When the band of the C-C stretch of CH2 bonded to two C (mixed with the bend of CH bonded to two C and Ir; the 4th highest in wavenumber of 4 such; one mode per cell) at the reacting site after the step O-H* + Ir(EtCp)(cod) → O-Ir(cod)* + EtCpH (cod = 1,5-cyclooctadiene) on (101) surface of α-cristobalite SiO₂ with 4.9 Q³ silanols/nm² (1.6 nm² cell) is calculated with DFT (PBEsol) (remark: another conformer than in r2SCAN+rVV10; the product may have lower forms), the mean length of the stretching bonds is 1.520 Å.